Computed values

With DFT (LDA), we obtain for the (110) surface of cobalt metal (Co) (space group Fm-3m) (7.4 Å thick) a specific surface energy of 3.14 J/m2. As measured, Co (Fm-3m) has a mean surface energy of 1.95 J/m² (solid-vapour, near melting point).